SnSi2Ge3 (Cm) by DFT-PBE (remark: doubtful: it includes the strain energy of another functional's geometry) -> E_form 0.09 eV per atom
titanium dioxide (TiO2) (Fd-3m), -1.2% biaxial strain in the (001) plane by PBE+U -> E_strain 1.254 meV per atom, mean in-plane stress (negative in compression) -0.648 GPa
niobium pentoxide (Nb2O5) (Pmm2), +1.5% biaxial strain in the (001) plane by DFT-PBE -> longest center-to-vertex distance in the O coordination polyhedron 2.116 Å, strain perpendicular to the (001) plane -0.993 %
ordered MoTe1.75S0.25 (Cm), +3% biaxial strain in the (001) plane by rev-vdW-DF2 -> mean atomic volume 25.7 Å^3/atom
ordered In0.5Ga1.5O3 (R3), +1.5% biaxial strain in the (0001) plane by DFT (LDA) -> lattice parameter a 5.167 Å, lattice parameter c 13.39 Å, crystallographic density Dx 6.761 g cm⁻³, average nearest-neighbour interatomic distance 1.954 Å, min. In–1NN distance 2.087 Å, longest center-to-vertex distance in the In coordination polyhedron 2.259 Å
SnSbBr (P3m1) by rVV10 (remark: doubtful: it relaxed to a cell whose proportions differ from the given one's by over 8%; without LO-TO splitting) -> top zone-centre optical mode 157 cm⁻¹
NbSnSi4Ge6 (C222) by DFT (LDA) -> E_form 0.24 eV per atom
Li2BiNbO6 (Amm2) by DFT-PBE -> min. optical phonon freq. at Γ (imag. as negative) -99.71 cm⁻¹